First-principles data

ordered InAl0.5Ga0.5O3 [R3]; r²SCAN (remark: doubtful); hole conductivity effective mass (directional harmonic mean): 1.839 m_e
sperrylite (PtAs2), Ir_Pt, substitution level 1/8; r²SCAN (remark: doubtful); substitution energy: 0.3 eV
NbWS3Se [P3m1], As_Se, with 11.1% arsenic; PBE+D3(BJ) (remark: doubtful); average DOS within approximately ±0.4 eV of the Fermi level: 0.451 states/eV per atom
AuCu2Sn [Ama2]; PET-OMAD-S (machine-learned potential); lowest zone-center optical phonon frequency (negative if imaginary): 49.82 cm⁻¹
ordered Sn0.5Si0.5O2 [P21], V_O^× (site 2 of 4), 24 atoms per supercell; r²SCAN; theoretical largest spacing between adjacent energy levels near the Fermi level: 3.426 eV; theoretical E_LUMO − E_HOMO: 3.426 eV
Sr2ZrSnO6 [P4/m]; GGA-PBEsol; cell length a: 5.710 Å; cell length c: 4.157 Å; density: 5.896 g/cm^3; mean NN distance: 2.173 Å; average distance from Zr to its 6 nearest neighbors: 2.075 Å
rhombohedral B4C; GGA-PBEsol; cell length a: 5.617 Å; cell length c: 12.06 Å; vs observed: a = 5.6, c = 12.07 Å
LiInAg6O4 [R-3m]; HSE06@PBE; theoretical band gap Eg: 1.4 eV
ordered Hf0.5Ti0.5MoSi2 [C2/m]; PET-OMat-S (machine-learned potential) (remark: without LO-TO splitting); highest optical phonon frequency at Γ: 439 cm⁻¹
TaNbC [P2/m], Cl_C (next to 2 Nb and 4 Ta), biaxial ε∥ = +1% in (001) ∥ {10-10}_hex of the parent lattice, 12.5% Cl-doped; GGA-PBE; average DOS within approximately ±0.4 eV of the Fermi level: 0.422 states/eV per atom
HfNi2Sb [P63/mmc], Nb_Hf, with 12.5% niobium; r²SCAN; average DOS within approximately ±0.4 eV of the Fermi level: 0.547 states/eV per atom
Ge5Si9 [R3m], Sb substituting for Ge (site 4 of 5), 1 in 15; r²SCAN; substitution energy: 1.3 eV